DFT results

Compound, Space group, Functional, Electronic density of states near the Fermi level (within about 0.4 eV) [states/eV per atom]
Ga2Rh2Y, Cmme, AM05, 0.511